formula & space group & theory & result \\
\hline
Tl2ReBr6 & Fm-3m & r2SCAN+rVV10 & Bader volume averaged over Tl sites 31.1 Å^3; Bader volume averaged over Re sites 14.6 Å^3; Bader volume averaged over Br sites 31.9 Å^3 \\
Rh₂Sr₃O₇ & Ccce & DFT (r2SCAN) & Bader volume averaged over Sr sites 16.0 Å^3; Bader volume averaged over Rh sites 10.6 Å^3; Bader volume averaged over O sites 12.5 Å^3 \\
PbAs2I8 & P-1 & r2SCAN+rVV10 & Bader volume averaged over Pb sites 26.4 Å^3; Bader volume averaged over As sites 20.8 Å^3; Bader volume averaged over I sites 46.2 Å^3 \\
Ni₃P₂O₈ & P-1 & r2SCAN+U & Bader volume averaged over Ni sites 10.1 Å^3; Bader volume averaged over P sites 2.7 Å^3; Bader volume averaged over O sites 13.3 Å^3 \\
Al₂Ti₃Hf₃ & Pmmm & DFT (r2SCAN) & Bader volume averaged over Hf sites 20.2 Å^3; Bader volume averaged over Ti sites 14.5 Å^3; Bader volume averaged over Al sites 21.9 Å^3 \\
C17H19ClN2O3 & C2 & r2SCAN+rVV10 & Bader volume averaged over C sites 9.8 Å^3; Bader volume averaged over H sites 5.3 Å^3; Bader volume averaged over O sites 15.8 Å^3; Bader volume averaged over N sites 10.7 Å^3; Bader volume averaged over Cl sites 36.0 Å^3 \\
AlZr & P4/mmm & DFT (r2SCAN) & Bader volume averaged over Zr sites 17.6 Å^3; Bader volume averaged over Al sites 20.9 Å^3 \\
BiTaTi & P4/nmm & r2SCAN+rVV10 & Bader volume averaged over Ti sites 12.3 Å^3; Bader volume averaged over Ta sites 20.4 Å^3; Bader volume averaged over Bi sites 33.2 Å^3 \\
SnAg₄Mg & Cmmm & DFT (r2SCAN) & Bader volume averaged over Mg sites 6.3 Å^3; Bader volume averaged over Ag sites 20.1 Å^3; Bader volume averaged over Sn sites 24.8 Å^3 \\
Al₃Au₆Y₂ & R-3c & DFT (r2SCAN) & Bader volume averaged over Y sites 15.9 Å^3; Bader volume averaged over Au sites 26.0 Å^3; Bader volume averaged over Al sites 7.7 Å^3 \\
ZnPd₃Y₂ & P6₃/mmc & DFT (r2SCAN) & Bader volume averaged over Y sites 15.8 Å^3; Bader volume averaged over Pd sites 21.6 Å^3; Bader volume averaged over Zn sites 15.1 Å^3 \\
Zn₅Hf₄Y & P4/mmm & DFT (r2SCAN) & Bader volume averaged over Y sites 16.9 Å^3; Bader volume averaged over Hf sites 16.9 Å^3; Bader volume averaged over Zn sites 20.1 Å^3 \\